1. Rb16K7Rh8SnCl48 in Cm: HSEsol enthalpy of formation -1.6 eV/atom
2. tetragonal Cu4TiSe4 in I-42m: r2SCAN+rVV10 enthalpy of formation -0.6 eV/atom
3. tetragonal FeGa in P4/mmm: r²SCAN enthalpy of formation -0.1 eV/atom
4. TaSi in Pnma: r²SCAN enthalpy of formation -0.4 eV/atom
5. orthorhombic K4SnSe4 in Pnma: r2SCAN+rVV10 enthalpy of formation -1.2 eV/atom
6. Ag2HgGeS4 in Pc: r²SCAN enthalpy of formation -0.3 eV/atom
7. cubic Cd3N2 in Ia-3, treated as non-magnetic: r²SCAN enthalpy of formation 0.4 eV/atom [measured: Cd3N2 (Ia-3): formation enthalpy 39.8 kcal/mol (298 K)]
8. Mg3ZnTe4 in I-42m: HSE enthalpy of formation -0.9 eV/atom
9. orthorhombic GdMnAl4 in Pmma: r²SCAN enthalpy of formation -0.4 eV/atom
10. trigonal Ba8Ti3Nb4O24 in P-3m1: HSE enthalpy of formation -3.1 eV/atom
11. tetragonal ordered HgSe0.5S0.5 in P-4m2: r2SCAN+rVV10 enthalpy of formation -0.2 eV/atom
12. orthorhombic Bi2O2S in Pnnm: r²SCAN enthalpy of formation -1.0 eV/atom